monoclinic ScPd₈Ga₂ (space group C2/m)
functional: r²SCAN
nearest neighbours (Pd–Ga): 2.47 Å
nearest neighbours (Sc–Pd): 2.63 Å

tetragonal Sc₂Rh₄InGa (space group P4/mmm)
functional: r²SCAN
nearest neighbours (Rh–Ga): 2.69 Å
nearest neighbours (Sc–Rh): 2.69 Å
nearest neighbours (Rh–In): 2.76 Å

triclinic PdV₂S₄ (space group P-1)
functional: r²SCAN
nearest neighbours (Pd–S): 2.36 Å
nearest neighbours (V–S): 2.37 Å

BaRhPdAl5 (space group Imm2)
functional: r²SCAN
nearest neighbours (Rh–Al): 2.34 Å
nearest neighbours (Pd–Al): 2.38 Å
nearest neighbours (Ba–Pd): 3.48 Å

monoclinic InBi₄ (space group C2/m)
functional: r2SCAN+rVV10
nearest neighbours (Bi–Bi): 3.06 Å
nearest neighbours (In–Bi): 3.12 Å

tetragonal Nb₂Pd₃Cu (space group P4/mmm)
functional: r²SCAN
nearest neighbours (Pd–Cu): 2.63 Å
nearest neighbours (Nb–Pd): 2.80 Å
nearest neighbours (Pd–Pd): 2.82 Å

tetragonal Ba₃MgZn₂ (space group P4/mmm)
functional: r²SCAN
nearest neighbours (Ba–Zn): 3.51 Å
nearest neighbours (Ba–Mg): 3.78 Å

rhombohedral CsRb₃Hg₄Br₁₂ (space group R32)
functional: r2SCAN+rVV10
nearest neighbours (Hg–Br): 2.54 Å
nearest neighbours (Rb–Br): 3.34 Å
nearest neighbours (Cs–Br): 3.64 Å

triclinic K₂MgPu₃O₁₂ (space group P-1)
functional: r2SCAN+U
nearest neighbours (Pu–O): 1.83 Å
nearest neighbours (Mg–O): 2.03 Å
nearest neighbours (K–O): 2.87 Å

tetragonal HfVRh₆ (space group P4/mmm)
functional: r²SCAN
nearest neighbours (Rh–Rh): 2.63 Å
nearest neighbours (V–Rh): 2.67 Å
nearest neighbours (Hf–Rh): 2.73 Å

V5Mo2Al2 (space group P-1)
functional: r²SCAN
nearest neighbours (V–Al): 2.60 Å
nearest neighbours (Mo–Mo): 2.62 Å
nearest neighbours (V–V): 2.62 Å

monoclinic Ag₄CuSn₃Se₈ (space group C2/m)
functional: r²SCAN
nearest neighbours (Cu–Se): 2.49 Å
nearest neighbours (Ag–Se): 2.57 Å
nearest neighbours (Sn–Se): 2.80 Å